Computed values

Compound	Symmetry	System	Theory	Remark	Result
orthorhombic PtCsS2	Cmcm	-	r²SCAN+rVV10 shifted to the HSE06 gap	-	static refractive index n(0) 3.40; refractive index at 589 nm 1.41
trigonal IrCoAcO6	P312	-	r²SCAN+U	-	Vzz(Ir) 9.94 ×10²¹ V/m²; iridium electric field gradient (EFG) asymmetry parameter 0.00; Ir NQCC (absolute value) 196 MHz; highest zero-field quadrupole resonance frequency of the Ir nuclei 98.0 MHz
rhombohedral TiMnBi2O6	R3	-	r²SCAN+U	-	1D u_rms(Bi) at 298 K 0.093 angstrom; 1D u_rms(Mn) at 298 K 0.090 angstrom; 1D u_rms(Ti) at 298 K 0.080 angstrom; 1D u_rms(O) at 298 K 0.099 angstrom
wurtzite AlSb	P63mc	Sb on Al's site	DD-RSH-CAM	-	(2+/+) thermodynamic transition level above the valence band edge 0.42 eV; (0/2−) thermodynamic transition level above the valence band edge 1.53 eV; (0/2−) thermodynamic transition level below the conduction band edge 0.17 eV
P2_1/m V2O5 (001)/R-3m GeSb2Te4 (0001) stack	-	-	r²SCAN+rVV10 with HSE06 band edges	this method missed its lab check	conduction band step from GeSb2Te4 to V2O5 -0.01 eV
tetragonal In4AuSr5	P4/mmm	-	r2SCAN	-	Vzz(Au) -4.80 ×10²¹ V/m²; gold electric field gradient (EFG) asymmetry parameter 0.00; Au NQCC (absolute value) 63.5 MHz; highest zero-field quadrupole resonance frequency of the Au nuclei 31.8 MHz
boron subarsenide (B6As)	-	As-site vacancy (VAs)	DD-RSH-CAM	-	(+/0) thermodynamic transition level above the valence band edge 1.67 eV; (+/0) thermodynamic transition level below the conduction band edge 1.87 eV; (0/−) thermodynamic transition level above the valence band edge 2.72 eV; (0/−) thermodynamic transition level below the conduction band edge 0.82 eV; (−/2−) thermodynamic transition level above the valence band edge 3.15 eV; (−/2−) thermodynamic transition level below the conduction band edge 0.39 eV
CsRb2OsO4	I-4m2	-	r2SCAN	-	Os NQCC (absolute value) 1340 MHz; highest zero-field quadrupole resonance frequency of the Os nuclei 688 MHz
film of Fm-3m TaC (100) on Pnma BaH2 (011)	-	-	r²SCAN+rVV10 with HSE06 band edges	this method failed a lab check: a barrier's change between two metals on one substrate	n-type barrier height 0.58 eV
orthorhombic SrHfO3 (strontium hafnate)	Pnma	Hf-on-Sr antisite (HfSr)	r²SCAN with HSE06 band edges	-	(2+/+) thermodynamic transition level below the conduction band edge 0.60 eV
rhombohedral Zn4CdSe5	R3m	-	r²SCAN with spin–orbit coupling	-	intrinsic σ/τ at 600 K 1.3e-05 ×10¹⁸ per Ω m s
orthorhombic AlInZnO4	Cmcm	Mn on the Zn site (MnZn), under the most favorable growth conditions for the defect	r²SCAN with HSE06 band edges	further charges may be stable	E_f(q = 0, EF = E_VBM) 0.10 eV
tetragonal Al4Pt3CoY2	P-4m2	-	r2SCAN	-	Vzz(Co) 0.82 ×10²¹ V/m²; Co NQCC (absolute value) 8.38 MHz; highest zero-field quadrupole resonance frequency of the Co nuclei 1.79 MHz
rhombohedral OsCu2K2O6	R-3m	-	r²SCAN+U	-	Vzz(Os) 0.59 ×10²¹ V/m²; osmium electric field gradient (EFG) asymmetry parameter 0.00; Os NQCC (absolute value) 12.3 MHz; highest zero-field quadrupole resonance frequency of the Os nuclei 6.15 MHz
Pa-3 PtAs2 (110)/Pm-3m RbGeI3 (110) stack	-	-	r²SCAN+rVV10 with HSE06 band edges	-	valence band step from RbGeI3 to PtAs2 -1.21 eV
trigonal MnBaAsO6	P312	-	r²SCAN+U	-	root mean square atomic displacement (Ba, ∥ c, 298 K) 0.079 angstrom; Ba RMS displacement ⊥ c at 298 K 0.104 angstrom; root mean square atomic displacement (Mn, ∥ c, 298 K) 0.083 angstrom; Mn RMS displacement ⊥ c at 298 K 0.074 angstrom; root mean square atomic displacement (As, ∥ c, 298 K) 0.086 angstrom; As RMS displacement ⊥ c at 298 K 0.074 angstrom
BaAuN	C2/m	197Au Mössbauer spectrum	r²SCAN+rVV10	-	gold quadrupole splitting Δ 1.99 mm/s; Vzz(Au) 18.6 ×10²¹ V/m²; gold electric field gradient (EFG) asymmetry parameter 0.22
monoclinic Pt8Pd2Rh	C2/m	-	r2SCAN	-	palladium electric field gradient (EFG) asymmetry parameter 0.19
hexagonal Zn3IrSc3Ge2	P-62m	193Ir Mössbauer parameters	r2SCAN	-	iridium quadrupole splitting Δ 0.58 mm/s; Vzz(Ir) 3.76 ×10²¹ V/m²; iridium electric field gradient (EFG) asymmetry parameter 0.00
tetragonal In2CuAsS2	I-4m2	-	GW (G0W0@HSE06)	-	computed band gap 0.8 eV
hexagonal Ga2FeZr3Hf3	P-62m	-	r²SCAN with spin–orbit coupling	-	MCA constant 0.033 MJ/m³; E_MAE 0.036 meV per magnetic atom
tetragonal Sn2Au2Ni	I4_1/amd	-	r2SCAN	-	Au NQCC (absolute value) 80.2 MHz; highest zero-field quadrupole resonance frequency of the Au nuclei 44.2 MHz
monoclinic Ga2IrSc8	C2/m	-	r2SCAN	-	Vzz(Ir) 15.5 ×10²¹ V/m²; iridium electric field gradient (EFG) asymmetry parameter 0.83; Ir NQCC (absolute value) 306 MHz; highest zero-field quadrupole resonance frequency of the Ir nuclei 170 MHz
tetragonal GaPt2Mg3Li2	P-4m2	-	r2SCAN	-	Vzz(Li) 0.02 ×10²¹ V/m²; Vzz(Pt) 5.94 ×10²¹ V/m²; platinum electric field gradient (EFG) asymmetry parameter 0.71
monoclinic VK3O3S	P2_1/m	native S interstitial (S_i), under the most favorable growth conditions for the defect	r²SCAN with HSE06 band edges	-	E_f(q = +2, EF = E_VBM) 0.10 eV; E_f(q = +1, EF = E_VBM) 0.71 eV; E_f(q = 0, EF = E_VBM) 1.31 eV
RbSc2Br6	C2/m	-	r²SCAN+rVV10 shifted to the HSE06 gap	-	α_direct at λ = 589 nm 25 per μm
orthorhombic Ag2GeO3 (silver metagermanate)	P2_12_12_1	-	HSE06 with spin–orbit coupling	-	600 K thermoelectric power (TEP) without doping -819 uV/K
orthorhombic Ti3O3N2	Cmcm	native Ti interstitial (Ti_i), μi fixed by the host's decomposition phases	r²SCAN with HSE06 band edges	further charges may be stable	defect formation energy E^f for a mid-gap Fermi level -0.51 eV
tetragonal Sm2O2Te	I4/mmm	-	r2SCAN	-	E_above_hull 0.0 meV per atom; DFT+SOC formation energy -3.208 eV atom⁻¹
Y2Mo4O15	P21/c	-	r2SCAN	-	effective mass of the electron polaron 14 m₀
YAlTeO6	P-31c	holes	r²SCAN with spin–orbit coupling	-	peak thermoelectric power factor per relaxation time at 300 K 22 ×10¹⁰ W/(m K² s); peak thermoelectric power factor per relaxation time at 600 K 30 ×10¹⁰ W/(m K² s); peak thermoelectric power factor per relaxation time at 900 K 32 ×10¹⁰ W/(m K² s)
FeAu2InO6	C2/c	-	r2SCAN	-	T_MFA 323 K; Weiss temperature -309 K; total magnon bandwidth W_mag 35 meV; largest spin-wave velocity 15 km s⁻¹